Simulation summary

1. YSc2AlN4 (Cccm): r2SCAN meta-GGA (remark: doubtful) effective mass of electrons 0.29 m_0
2. SnMgS2 (P4mm): TASK effective mass of electrons 0.30 m_0
3. InGa3Al2N6 (Cm), (001) in-plane biaxial strain of +3%: DFT-LDA effective mass of electrons 0.20 m_0
4. Y2C2N4O (C2/c), (001) in-plane biaxial strain of +1%: DFT (PBE) (remark: doubtful) effective mass of electrons 1.74 m_0